Computed values

Q: What does r²SCAN+U give for Sr₁₆Sc₇ZrW₈O₄₈ (P1) (remark: the magnetic order is undecided)?
A: The maximum magnetic moment on an individual atom is 0.87 μB, the magnetization is 0.06 T and the FM stabilisation energy against the most favourable competing order is -3 meV per magnetic atom.

Q: What does r²SCAN give for the U-Ir compound UIr₃ (Pm3̄m) (remark: the magnetic order is undecided)?
A: The maximum magnetic moment on an individual atom is 0.79 μB, the magnetization is 0.09 T, the magnitude of the spin polarization at the Fermi level is 45 % and the FM stabilisation energy against the most favourable competing order is 2 meV per magnetic atom.

Q: What does HSEsol give for alpha-Sr₂VO₄ (I4/mmm)?
A: The maximum magnetic moment on an individual atom is 0.75 μB, the magnetization is 0.00 T and the FM stabilisation energy against the most favourable competing order is -62 meV per magnetic atom.

Q: What does r²SCAN give for the Ti-Ta-Nb compound TiTa₃Nb₆ (P2₁/m) (remark: the magnetic order is undecided)?
A: The maximum magnetic moment on an individual atom is 0.42 μB, the magnetization is 0.00 T, the magnitude of the spin polarization at the Fermi level is 0.00 % and the FM stabilisation energy against the most favourable competing order is -3 meV per magnetic atom.

Task: estimate the r²SCAN+U result for titanium tungsten oxide (Ti₂WO₆) (P2₁/c) (remark: the magnetic order is undecided).
Answer: maximum magnetic moment on an individual atom 0.95 μB, magnetization 0.24 T and FM stabilisation energy against the most favourable competing order 0.0 meV per magnetic atom

Q: What does r²SCAN+U give for iron chromium oxide (FeCrO₃) (R3̄)?
A: The maximum magnetic moment on an individual atom is 3.90 μB, the magnetization is 0.47 T and the FM stabilisation energy against the most favourable competing order is -143 meV per magnetic atom.

Q: What does r²SCAN give for sodium barium oxide (NaBa₃O) (Amm2) (remark: the magnetic order is undecided)?
A: The maximum magnetic moment on an individual atom is 0.05 μB, the magnetization is 0.03 T and the magnitude of the spin polarization at the Fermi level is 10 %.

Task: estimate the r²SCAN+U result for calcium iron oxide (Ca₂Fe₂O₇) (Fd3̄m).
Answer: maximum magnetic moment on an individual atom 3.03 μB, magnetization 0.57 T, magnitude of the spin polarization at the Fermi level 100 % and FM stabilisation energy against the most favourable competing order 25 meV per magnetic atom

Task: estimate the r²SCAN result for Ag8Cu8Hg8Ge7MoS32 (I-4) (remark: the magnetic order is undecided).
Answer: maximum magnetic moment on an individual atom 1.05 μB, magnetization 0.02 T and FM stabilisation energy against the most favourable competing order 0.0 meV per magnetic atom

Q: What does r²SCAN give for iron nitride (FeN) (F4̄3m)?
A: The maximum magnetic moment on an individual atom is 3.18 μB, the magnetization is 0.00 T and the FM stabilisation energy against the most favourable competing order is -261 meV per magnetic atom.

Task: estimate the r²SCAN result for lanthanum cobalt germanide (LaCo₂Ge₂) (I4/mmm).
Answer: maximum magnetic moment on an individual atom 1.15 μB, magnetization 0.00 T, magnitude of the spin polarization at the Fermi level 0.00 % and FM stabilisation energy against the most favourable competing order -25 meV per magnetic atom

Q: What does r²SCANh give for the Ti-Sn compound Ti₂Sn (P6̄2m) (remark: the magnetic order is undecided)?
A: The maximum magnetic moment on an individual atom is 0.79 μB and the magnetization is 0.00 T.

Q: What does r²SCAN+U give for CuCrTeO₆ (P4₂nm)?
A: The maximum magnetic moment on an individual atom is 2.28 μB, the magnetization is 0.13 T, the magnitude of the spin polarization at the Fermi level is 100 % and the FM stabilisation energy against the most favourable competing order is -84 meV per magnetic atom.

Task: estimate the r²SCAN result for Pt2NiGe (I4/mmm).
Answer: maximum magnetic moment on an individual atom 0.47 μB, magnetization 0.00 T, magnitude of the spin polarization at the Fermi level 0.00 % and FM stabilisation energy against the most favourable competing order -4 meV per magnetic atom

Task: estimate the r²SCAN result for LuMnSn2 (Pbam) (remark: the magnetic order is undecided).
Answer: maximum magnetic moment on an individual atom 3.76 μB, magnetization 0.00 T, magnitude of the spin polarization at the Fermi level 0.00 % and FM stabilisation energy against the most favourable competing order -2 meV per magnetic atom

Task: estimate the r²SCAN result for the Lu-Co-Al compound Lu₃Co₂Al₃ (Cmcm).
Answer: maximum magnetic moment on an individual atom 1.18 μB, magnetization 0.00 T, magnitude of the spin polarization at the Fermi level 0.00 % and FM stabilisation energy against the most favourable competing order -7 meV per magnetic atom

Q: What does r²SCAN give for chromium nickel silicide (CrNi₂₇Si₂₆) (Pm3̄m) (remark: the magnetic order is undecided)?
A: The maximum magnetic moment on an individual atom is 3.20 μB, the magnetization is 0.09 T and the magnitude of the spin polarization at the Fermi level is 2 %.

Task: estimate the GGA-PBEsol result for cobalt gallium germanide (Co₄GaGe₃) (R3).
Answer: maximum magnetic moment on an individual atom 0.27 μB, magnetization 0.12 T, magnitude of the spin polarization at the Fermi level 70 % and FM stabilisation energy against the most favourable competing order 4 meV per magnetic atom

Experiment gives Tm (P63/mmc) an ordered moment of 7 μB (hexagonal, for Tm, neutron diffraction) and a saturation magnetisation of 2.766 T (extrapolated to 0 K).
Q: What does r²SCAN give for hcp Tm (P63/mmc) (remark: 4f moments left out)?
A: The maximum magnetic moment on an individual atom is 0.34 μB, the magnetization is 0.23 T, the magnitude of the spin polarization at the Fermi level is 4 % and the FM stabilisation energy against the most favourable competing order is 9 meV per magnetic atom.

Task: estimate the r²SCAN+rVV10 result for CrSiSe₃ (R3̄).
Answer: maximum magnetic moment on an individual atom 2.91 μB, magnetization 0.00 T and FM stabilisation energy against the most favourable competing order -5 meV per magnetic atom

Q: What does r²SCAN give for the La-Pd-Cu compound La₃PdCu₃ (Imm2) (remark: the magnetic order is undecided)?
A: The maximum magnetic moment on an individual atom is 0.10 μB, the magnetization is 0.04 T, the magnitude of the spin polarization at the Fermi level is 5 % and the FM stabilisation energy against the most favourable competing order is 3 meV per magnetic atom.

Q: What does HSE give for ZnCoSi₂O₆ (C2/c) (remark: the magnetic order is undecided)?
A: The maximum magnetic moment on an individual atom is 2.62 μB, the magnetization is 0.00 T and the FM stabilisation energy against the most favourable competing order is -1 meV per magnetic atom.

Q: What does r²SCAN+rVV10 give for the Ba-Co compound BaCo (R3̄m)?
A: The maximum magnetic moment on an individual atom is 1.75 μB, the magnetization is 0.29 T, the magnitude of the spin polarization at the Fermi level is 15 % and the FM stabilisation energy against the most favourable competing order is 18 meV per magnetic atom.

Q: What does r²SCAN+rVV10 give for the La-Co-Cu compound La₄CoCu₃ (Pmm2)?
A: The maximum magnetic moment on an individual atom is 1.17 μB, the magnetization is 0.02 T, the magnitude of the spin polarization at the Fermi level is 3 % and the FM stabilisation energy against the most favourable competing order is -9 meV per magnetic atom.

Task: estimate the r²SCAN result for potassium niobium sulfide (KNb₃S₆) (P6̄m2) (remark: the magnetic order is undecided).
Answer: maximum magnetic moment on an individual atom 0.46 μB, magnetization 0.05 T, magnitude of the spin polarization at the Fermi level 34 % and FM stabilisation energy against the most favourable competing order 0.0 meV per magnetic atom

Q: What does r²SCAN give for manganese germanide (Mn₅Ge) (P3̄m1)?
A: The maximum magnetic moment on an individual atom is 3.78 μB, the magnetization is 0.46 T, the magnitude of the spin polarization at the Fermi level is 22 % and the FM stabilisation energy against the most favourable competing order is -168 meV per magnetic atom.

Task: estimate the r²SCAN result for manganese beryllium silicide (MnBe₂Si) (R3m).
Answer: maximum magnetic moment on an individual atom 2.62 μB, magnetization 0.00 T, magnitude of the spin polarization at the Fermi level 0.00 % and FM stabilisation energy against the most favourable competing order -184 meV per magnetic atom

Task: estimate the r²SCAN result for the Ba-Pd compound Ba₄Pd₃ (C2/m) (remark: the magnetic order is undecided).
Answer: maximum magnetic moment on an individual atom 0.03 μB, magnetization 0.01 T and magnitude of the spin polarization at the Fermi level 4 %

Q: What does r²SCAN give for GdRhIn (P-62m) (remark: the magnetic order is undecided)?
A: The maximum magnetic moment on an individual atom is 7.10 μB, the magnetization is 0.00 T, the magnitude of the spin polarization at the Fermi level is 0.00 % and the FM stabilisation energy against the most favourable competing order is -3 meV per magnetic atom.

Q: What does r²SCAN give for the Sc-Mn-Ga compound ScMn₂Ga₅ (I4/mmm)?
A: The maximum magnetic moment on an individual atom is 3.40 μB, the magnetization is 0.00 T, the magnitude of the spin polarization at the Fermi level is 0.00 % and the FM stabilisation energy against the most favourable competing order is -13 meV per magnetic atom.

Task: estimate the r²SCAN+rVV10 result for MnGa31Sb24As8 (Cm).
Answer: maximum magnetic moment on an individual atom 4.01 μB, magnetization 0.03 T, magnitude of the spin polarization at the Fermi level 59 % and FM stabilisation energy against the most favourable competing order 4 meV per magnetic atom

Q: What does r²SCAN give for gallium molybdenum sulfide (GaMo₄S₈) (F4̄3m) (remark: the magnetic order is undecided)?
A: The maximum magnetic moment on an individual atom is 0.18 μB, the magnetization is 0.05 T and the FM stabilisation energy against the most favourable competing order is 1 meV per magnetic atom.